Ti4NiBi2 (I4/mcm) | r2SCAN meta-GGA | magnetic moment 0.00 μB per atom